{"compound": "splitting of SiH(CH3)3* into SiH(CH3)2* and CH3* on the (0001) face of ruthenium with preadsorbed silicon at 11.8 × 10¹⁴ cm⁻²", "system": "slab area 1.02 × 10⁻¹⁴ cm² per cell", "method": "rev-vdW-DF2", "remark": "this method missed its lab check on clean surfaces' barriers; the surface itself rearranges; the layer rearranges into a lower form than its reference; the barrier may be too high, as the path starts above the reactants' lowest state; counts from the reactant's rearranged layer; the top may be too high, as its layer is in a higher form than the reactant's", "intrinsic activation energy of the surface step, from the adsorbed reactant [eV]": 1.35}
{"compound": "CH2C(O)CHCC(ads) → CCCHCO(ads) + CH2(ads) on CoSi2(111) with Si termination", "method": "rev-vdW-DF2", "remark": "this method missed its lab check", "intrinsic activation energy of the surface step, from the adsorbed reactant [eV]": 1.28}
{"compound": "elementary step Al(CH3)2ClI* + * → Al(CH3)2Cl* + I* on Al3Ta(110) with Al termination", "method": "optB88-vdW//rev-vdW-DF2", "remark": "the same calculation in rev-vdW-DF2 missed its lab check; an earlier saddle may be higher; only an estimate, as no saddle converged", "intrinsic activation energy of the surface step, from the adsorbed reactant [eV]": 0.12}
{"compound": "elementary step CH2CNC* + * → CH2C* + CN* on Rh(111)", "method": "rev-vdW-DF2", "remark": "this method missed its lab check", "intrinsic activation energy of the surface step, from the adsorbed reactant [eV]": 0.56}
{"compound": "CH3C(O)NCH* → CH3C(O)NC* + H* on Cu(111)", "method": "RPBE//rev-vdW-DF2", "intrinsic activation energy of the surface step, from the adsorbed reactant [eV]": 0.65}
{"compound": "*MoCl4 → *MoCl3 + *Cl on Mo(110) predosed with oxygen to 10.7 atoms nm⁻²", "system": "slab area 1.12 × 10⁻¹⁴ cm² per cell", "method": "r²SCAN+rVV10//rev-vdW-DF2", "remark": "the same calculation in rev-vdW-DF2 missed its lab check on clean surfaces' barriers; it may split as it lands; a ligand has nearly left the adsorbed molecule; the layer has a lower arrangement that the search missed", "intrinsic activation energy of the surface step, from the adsorbed reactant [eV]": 0.04}
{"compound": "the reaction Al(CH3)BrCl* → Al(CH3)Cl* + Br* on Al/Sc-terminated Al3Sc(111)", "method": "r²SCAN+rVV10//rev-vdW-DF2", "remark": "the same calculation in rev-vdW-DF2 missed its lab check", "intrinsic activation energy of the surface step, from the adsorbed reactant [eV]": 0.12, "TS energy vs. gas-phase reactant [eV]": -1.80}
{"compound": "the reaction cyclo[CH2CH2CH2CH2CH2]* → cyclo[CH2CH2CH2CH2CH]* + H* on Si-terminated MnP-type RhSi(011) (axes b < a < c)", "method": "optB88-vdW//rev-vdW-DF2", "remark": "the same calculation in rev-vdW-DF2 missed its lab check", "intrinsic activation energy of the surface step, from the adsorbed reactant [eV]": 1.15, "TS energy vs. gas-phase reactant [eV]": 0.56}
{"compound": "the reaction Ru(chd)(CO)* → Ru(chd)* + CO* on Al-terminated RuAl(100)", "system": "chd: 1,3-cyclohexadiene", "method": "optB88-vdW//rev-vdW-DF2", "remark": "the same calculation in rev-vdW-DF2 missed its lab check; the saddle has no imaginary mode on a rigid slab", "intrinsic activation energy of the surface step, from the adsorbed reactant [eV]": 1.55}
{"compound": "elementary step SiH3N(CH3)2* + * → SiH2N(CH3)2* + H* on NiSi2(111) with Si termination", "method": "r²SCAN+rVV10//rev-vdW-DF2", "remark": "the same calculation in rev-vdW-DF2 missed its lab check", "intrinsic activation energy of the surface step, from the adsorbed reactant [eV]": 0.29, "TS energy vs. gas-phase reactant [eV]": -0.77}
{"compound": "the reaction AlH3(N(CH3)3)* → AlH3* + N(CH3)3* on Al/Ni-terminated NiAl(110)", "method": "optB88-vdW//rev-vdW-DF2", "remark": "the same calculation in rev-vdW-DF2 missed its lab check; only an estimate, as no saddle converged", "intrinsic activation energy of the surface step, from the adsorbed reactant [eV]": 0.82, "TS energy vs. gas-phase reactant [eV]": -1.01}
{"compound": "loss of one H atom from adsorbed CH3CH(CH2)NC(CH3)N to the Al/Co-terminated CoAl(110) surface, leaving CH3C(N)NCH(CH2)CH2* and H*", "method": "RPBE//rev-vdW-DF2", "intrinsic activation energy of the surface step, from the adsorbed reactant [eV]": 1.31}
{"compound": "cleavage of oxygen from surface-bound HCO, with CH and O both staying adsorbed, on tetragonal WSi2(112) terminated by silicon", "method": "rev-vdW-DF2", "remark": "this method missed its lab check", "intrinsic activation energy of the surface step, from the adsorbed reactant [eV]": 0.83}
{"compound": "elementary step SiF2I* + * → SiFI* + F* on NbSi2(10-12) with Si termination", "method": "RPBE//rev-vdW-DF2", "intrinsic activation energy of the surface step, from the adsorbed reactant [eV]": 0.62}
{"compound": "reaction Ir(EtCp)(cod)* → Ir(cod)* + (EtCp)* on Ir(111) precovered with 5.0 O per nm²", "system": "1.61 nm² cell, cod: 1,5-cyclooctadiene", "method": "r²SCAN+rVV10//rev-vdW-DF2", "remark": "the same calculation in rev-vdW-DF2 missed its lab check on clean surfaces' barriers; the saddle is mainly another motion than the bond's breaking", "intrinsic activation energy of the surface step, from the adsorbed reactant [eV]": 1.06}
{"compound": "loss of one H atom from adsorbed CH3C(CH2)NH2 to the Ni/Si-terminated NiSi(111) surface, leaving CH3C(CH2)NH* and H*", "method": "r²SCAN+rVV10//rev-vdW-DF2", "remark": "the same calculation in rev-vdW-DF2 missed its lab check", "intrinsic activation energy of the surface step, from the adsorbed reactant [eV]": 1.28, "TS energy vs. gas-phase reactant [eV]": -1.40}